Calculated properties

STi, (10-10) thin film, approx. thickness 8 Å, O instead of the outermost S by DFT-PBE => density of electronic states g(E) within roughly 0.2 eV on either side of the Fermi level 1.052 states/eV per atom
Pd [Fm-3m], (111) surface, 11.2 Å film by DFT-PBEsol => density of electronic states g(E) within roughly 0.2 eV on either side of the Fermi level 2.221 states/eV per atom
NbSi4Ti [Amm2, No. 38] by DFT-PBEsol => density of electronic states g(E) within roughly 0.2 eV on either side of the Fermi level 0.415 states/eV per atom
rhombohedral Bi [R-3m], (0001) surface, 15.5 Å film by DFT (LDA) => density of electronic states g(E) within roughly 0.2 eV on either side of the Fermi level 0.132 states/eV per atom
NbSi2, (0001) thin film, approx. thickness 9 Å, V instead of the outermost Nb by DFT-PBEsol => density of electronic states g(E) within roughly 0.2 eV on either side of the Fermi level 0.745 states/eV per atom
NiSeTe [P3m1, No. 156], (11-20) surface, film 9.3 angstroms in thickness by DFT-PBEsol => density of electronic states g(E) within roughly 0.2 eV on either side of the Fermi level 0.508 states/eV per atom
HfNi2Si2 [I4/mmm, No. 139] by DFT-PBEsol => density of electronic states g(E) within roughly 0.2 eV on either side of the Fermi level 0.532 states/eV per atom
HfSi2Ti [Pmn21, No. 31] by DFT-PBEsol => density of electronic states g(E) within roughly 0.2 eV on either side of the Fermi level 0.272 states/eV per atom
Al3Zn2 [C2/m, No. 12], (001) surface, film 11.9 angstroms in thickness by DFT-PBEsol => density of electronic states g(E) within roughly 0.2 eV on either side of the Fermi level 0.381 states/eV per atom
Pt3Pd2 [C2/m], (001) surface, 13.1 Å film by DFT-r2SCAN (remark: doubtful) => density of electronic states g(E) within roughly 0.2 eV on either side of the Fermi level 1.606 states/eV per atom
Al4Ti [C2/m, No. 12] by DFT-PBE => density of electronic states g(E) within roughly 0.2 eV on either side of the Fermi level 0.499 states/eV per atom
Al2Ni3Sb2 [Cm, No. 8], (010) surface, film 9.8 angstroms in thickness by DFT-r2SCAN => density of electronic states g(E) within roughly 0.2 eV on either side of the Fermi level 0.486 states/eV per atom
Al4CuPt [Cmme, No. 67], (110) surface, film 4.4 angstroms in thickness by r2SCAN+rVV10 => density of electronic states g(E) within roughly 0.2 eV on either side of the Fermi level 0.266 states/eV per atom
RuIr2 [P-3m1], (0001) surface, 6.7 Å film by DFT-PBE => density of electronic states g(E) within roughly 0.2 eV on either side of the Fermi level 1.310 states/eV per atom
HfZrTiN3 [Imm2], (010) surface, 6.7 Å film by DFT-PBE => density of electronic states g(E) within roughly 0.2 eV on either side of the Fermi level 0.387 states/eV per atom
Cu5Ni [C2/m, No. 12], (010) surface, film 11.3 angstroms in thickness by DFT-PBEsol (remark: doubtful) => density of electronic states g(E) within roughly 0.2 eV on either side of the Fermi level 0.408 states/eV per atom
B2 FeRh, (110) surface, film 4.3 angstroms in thickness by optB88-vdW => density of electronic states g(E) within roughly 0.2 eV on either side of the Fermi level 0.819 states/eV per atom, DOS spin polarization near EF -50.79 %, highest spin magnetic moment among all atomic sites 3.261 μB
hcp Cu, (10-10) surface, film 8.7 angstroms in thickness by DFT-r2SCAN => density of electronic states g(E) within roughly 0.2 eV on either side of the Fermi level 0.350 states/eV per atom
Pt2Al3 [P-3m1], (10-10) surface, 14.6 Å film by vdW-DF-cx => density of electronic states g(E) within roughly 0.2 eV on either side of the Fermi level 0.249 states/eV per atom
Zr3Ti2VC6 [C2/m], (010) surface, 9.6 Å film by DFT-PBE => density of electronic states g(E) within roughly 0.2 eV on either side of the Fermi level 0.338 states/eV per atom
MoTa, (010) thin film, around 14 Å thick, {110} surface in the parent cubic setting, substitutional Ti on the outermost Ta sites by DFT-PBEsol => density of electronic states g(E) within roughly 0.2 eV on either side of the Fermi level 0.992 states/eV per atom
FeB-type SiTi, (010) surface, film 3.6 angstroms in thickness by DFT-PBEsol => density of electronic states g(E) within roughly 0.2 eV on either side of the Fermi level 0.865 states/eV per atom
Al5Ga [C2/m, No. 12] by DFT-PBE => density of electronic states g(E) within roughly 0.2 eV on either side of the Fermi level 0.405 states/eV per atom
Al2Ni [P-3m1, No. 164], (10-10) surface, film 12.0 angstroms in thickness by DFT (LDA) (remark: doubtful) => density of electronic states g(E) within roughly 0.2 eV on either side of the Fermi level 0.417 states/eV per atom